We ran DFT (LDA) on W-site Cr in ordered W$_{0.5}$Mo$_{0.5}$S$_2$ (No. 187) (1 of 4 replaced) (remark: doubtful: it includes the strain energy of another functional's geometry) and found that its substitutional energy is 0.6 eV.
When a (001) slab of K2NiF4-type Ba$_2$RuO$_4$ (No. 139) (13.6 Å thick layer) is calculated with DFT (PBE), the work function φ is 2.0 eV.
When a P_S center (next to 3 W) in WVS2Se2 (P3m1, No. 156) (1 in 8) is calculated with DFT (PBEsol), the mean density of states in a window of roughly ±0.4 eV centred on E$_F$ is 0.399 states/eV per atom, the spin polarisation in the vicinity of the Fermi level is -13.14 %, the net μ$_{spin}$ per cell is 2.878 μ_B and the maximum local spin moment is 0.871 μ_B.
We ran DFT (PBEsol) on Pd-site Au in Pd$_2$Si (No. 139) (doped at 1 in 16, biaxially strained by +1.5% in the (001) plane) and found that its substitutional energy is 1.1 eV.
We ran DFT (PBE) on the (11-20) surface of Sc3AlN4 (R-3m) (6.3 Å film) and found that its γ$_{surf}$ is 2.3 J/m².
When ScAgSn (No. 157) is calculated with r2SCAN+D3(BJ)-ATM, the mean density of states in a window of roughly ±0.4 eV centred on E$_F$ is 0.255 states/eV per atom.
When a (100) slab of PdSe$_2$ (No. 205) (15.8 Å thick layer) is calculated with DFT (PBEsol), the mean density of states in a window of roughly ±0.2 eV centred on E$_F$ is 0.561 states/eV per atom.
When a (11-20) slab of Co$_3$Si$_2$ (No. 187) (3.8 Å thick layer) is calculated with DFT (PBEsol), the total magnetic moment per atom is 0.4 μ_B/atom.